Simulation summary

LC-ωPBE gives a Si dangling bond (backed by two Si and one O) near the interface of SiO2 on Si(001) (model 3) (0.7 Å into the Si from interface 2, total charge 0, reaction: Si• + HF → Si-F + H) (remark: one path at one site in one model; the released atom ends up bonded, not free; not checked against measurements) an initial-state energy relative to the isolated neutral dangling bond and gas-phase HF of 0.47 eV, a relative energy of the final state (zero: separated neutral dangling bond and HF gas molecule) of -0.23 eV and a reaction energy at infinite separation of reactants and products of 0.18 eV.

r²SCAN+rVV10 predicts that a Si dangling bond (backed by two Si and one Ge, a model of the Pb1 centre) near the interface of SiO2 on Si0.75Ge0.25(001) strained to Si (1.0 Å into the Si0.75Ge0.25 from interface 1, total charge 0, reaction: Si• + HF → Si-F + H) (remark: one path at one site in one model; an end point may not be fully relaxed; the path dips below its start; not checked against measurements) has an initial-state energy relative to the isolated neutral dangling bond and gas-phase HF of -0.39 eV.